Computed values

Ba2AgNiSb2 [P-6m2] / GGA-PBEsol / bulk modulus: 51 GPa
Ti3Sn [Pm-3m], in the Sc3Sn lattice / r²SCAN / mean distance to the nearest neighbour: 3.192 Å / mean distance from the Ti site to its 12 nearest neighbours: 3.192 Å
In3GaBAs5 [R3m] / PET-OMat-S (machine-learned potential) / bulk modulus: 57 GPa
Ni3Ag [I4/mmm] / HSE / calculated band gap: 0.00 eV
CdZrO3 [Pnma] / r²SCAN / elastic Debye temperature: 491.4 K
KPbF3 [Pm-3m] / DFT-LDA / mean electron mass: 0.80 m_e
MoPt3Co2 [P-6m2] / r²SCAN / density: 15.71 g/cm³ / mean distance to the nearest neighbour: 2.649 Å / lattice constant a: 2.749 Å / lattice constant c: 12.91 Å / mean distance from the Pt site to its 12 nearest neighbours: 2.712 Å
Hf2V6SiGe3 [C2] / r²SCAN / reflectance at 589 nm: 54.90 % / refractive index at 589 nm: 3.307 / refractive index at 193 nm: 1.964 / extinction coefficient at 193 nm: 2.294
Ta2Fe3Co [R-3m], spins parallel / PBEsol+SOC / density of states within about 0.2 eV of the Fermi level: 1.317 states/eV per atom / largest spin moment on one atom: 1.112 μB / largest orbital moment on one atom, in size: 0.068 μB
HfNbCoSi2 [C2/m], (010) biaxial strain, ε = +1.5% / HSE / volume: 14.8 Å³/atom
Ga4NAs2P [R3m] / GFN1-xTB (tight binding) / volume: 20.8 Å³/atom
ordered InBr0.8I0.2 [C2/m] / HSE / calculated band gap: 1.78 eV
VCo4Al3 [P4/mmm] / DFT-LDA (remark: doubtful) / energy of formation: -0.54 eV/atom
Ta4Nb3W [P4/mmm], -0.8% uniaxial strain along [100] / r2SCAN-L / density of states within about 0.2 eV of the Fermi level: 1.291 states/eV per atom
Mg3Y4Ga [P4/mmm] / AM05 (remark: doubtful: it includes the strain energy of another functional's geometry) / energy of formation: -0.23 eV/atom
Zr4Ti2MoBi [Amm2] / HSE12s / volume: 20.7 Å³/atom
ZnTaNi2 [P4/mmm] / HSEsol (remark: without LO-TO splitting) / top optical phonon: 252 cm-1
LiBiOSe [P4/nmm] / GGA-PBEsol / mean electron mass: 0.23 m_e
Fe4CoIn2 [R-3m], +1.5% axial strain in the [0001] direction / SCAN+rVV10 / calculated band gap: 0.00 eV
Mg3PbSe2Te2 [Fmm2] / PET-OMat-S (machine-learned potential) / volume: 33.4 Å³/atom
A15 Nb3Si, under biaxial strain of -2.25% in the (001) plane, other dimensions fixed / GGA-PBEsol / density of states within about 0.2 eV of the Fermi level: 1.194 states/eV per atom / energy relative to the unstrained cell: 26.76 meV/atom / mean in-plane stress, positive in tension: -11.80 GPa
Cd8S6TeSe [Pm] / SevenNet-0 (machine-learned potential) / bulk modulus: 46 GPa
CaRhF6 [R-3] / GGA-PBEsol / calculated band gap: 0.00 eV
Ga5AlAs4Sb2 [P3m1] / HSE / calculated smallest direct gap: 0.366 eV